First-principles data

| compound | case | theory | remark | energy relative to perovskite [meV per formula unit] |
|---|---|---|---|---|
| BaZrO$_3$ in the ilmenite (FeTiO3-type) structure | stress-free | LDA | not checked against measurements; the ilmenite-type cell's phonons weren't tested | 618.9 |
| 4H hexagonal TbScO3 | stress-free | r2SCAN+rVV10 | not checked against measurements; the 4H hexagonal cell's phonons weren't tested | 556.8 |
| ilmenite-type YAlO3 | stress-free | r2SCAN+rVV10 | not checked against measurements; the ilmenite-type cell's phonons weren't tested | 1008.9 |
| SrCeO$_3$ (defect pyrochlore) | stress-free | r2SCAN+rVV10 | not checked against measurements; the defect-pyrochlore cell is probably only metastable; the defect-pyrochlore cell is partly reconstructed; the defect-pyrochlore cell's phonons weren't tested | 376.8 |
| SmScO$_3$ in the ilmenite (FeTiO3-type) structure | stress-free | GGA-PBEsol | not checked against measurements; the ilmenite-type cell's phonons weren't tested | 459.8 |
| SrZrO$_3$ in the ilmenite (FeTiO3-type) structure | stress-free | r2SCAN+rVV10 | not checked against measurements; the ilmenite-type cell's phonons weren't tested | 401.4 |
| 4H-SrTiO$_3$ | stress-free | r2SCAN+rVV10 | not checked against measurements; the 4H hexagonal cell's phonons weren't tested | 463.6 |
| 4H-KTaO$_3$ | stress-free | LDA | not checked against measurements; the 4H hexagonal cell's phonons weren't tested | 727.4 |
| BiScO$_3$ (defect pyrochlore) | stress-free | HSE06 on r2SCAN+rVV10 geometries | not checked against measurements; the defect-pyrochlore cell is partly reconstructed; the defect-pyrochlore cell's phonons weren't tested | 457.5 |
| 4H-AgTaO$_3$ | stress-free | r2SCAN+rVV10 | not checked against measurements; the 4H hexagonal cell's phonons weren't tested | 589.6 |
| CaZrO$_3$ (defect pyrochlore) | stress-free | GGA-PBEsol | not checked against measurements; the defect-pyrochlore cell is probably only metastable; the defect-pyrochlore cell's phonons weren't tested | 1705.3 |
| SrSnO$_3$ (defect pyrochlore) | stress-free | GGA-PBEsol | not checked against measurements; the defect-pyrochlore cell's phonons weren't tested | 1250.7 |
| 4H hexagonal LaInO3 | stress-free | HSE06 on r2SCAN+rVV10 geometries | not checked against measurements; the 4H hexagonal cell is probably only metastable; the 4H hexagonal cell's phonons weren't tested | 481.8 |
| BaTiO$_3$ in the ilmenite (FeTiO3-type) structure | stress-free | r2SCAN+rVV10 | not checked against measurements; the ilmenite-type cell's phonons weren't tested | 777.3 |
| CdTiO$_3$ (defect pyrochlore) | stress-free | GGA-PBEsol | not checked against measurements; the defect-pyrochlore cell is probably only metastable; the defect-pyrochlore cell's phonons weren't tested | 1447.8 |
| CaGeO$_3$ in the ilmenite (FeTiO3-type) structure | stress-free | LDA | not checked against measurements; the ilmenite-type cell's phonons weren't tested | 123.9 |
| 4H-PbHfO$_3$ | stress-free | HSE06 on r2SCAN+rVV10 geometries | not checked against measurements; the 4H hexagonal cell's phonons weren't tested | 302.6 |
| 4H hexagonal AgNbO3 | stress-free | HSE06 on r2SCAN+rVV10 geometries | not checked against measurements; the 4H hexagonal cell's phonons weren't tested | 275.6 |
| 4H-SmAlO$_3$ | stress-free | LDA | not checked against measurements; the 4H hexagonal cell's phonons weren't tested | 566.0 |
| 4H hexagonal DyAlO3 | stress-free | LDA | not checked against measurements; the 4H hexagonal cell's phonons weren't tested | 637.4 |
| CaTiO$_3$ in the ilmenite (FeTiO3-type) structure | stress-free | r2SCAN+rVV10 | not checked against measurements; the ilmenite-type cell's phonons weren't tested | 295.0 |
| 4H hexagonal LaAlO3 | stress-free | GGA-PBEsol | not checked against measurements; the 4H hexagonal cell's phonons weren't tested | 405.3 |
| SrHfO$_3$ in the ilmenite (FeTiO3-type) structure | stress-free | r2SCAN+rVV10 | not checked against measurements; the ilmenite-type cell's phonons weren't tested | 492.9 |
| 4H hexagonal BaSnO3 | stress-free | LDA | not checked against measurements; the 4H hexagonal cell's phonons weren't tested | 436.6 |